Computed values

Task: estimate the r2SCAN+rVV10 and r2SCAN result for ZnInAlTe3Se in P1.
Answer: vibrational frequency with the highest IR intensity 305 cm⁻¹, intensity of the strongest infrared line 285 km/mol, ΣI_IR 1480 km/mol and highest infrared-active longitudinal optical mode frequency 350 cm⁻¹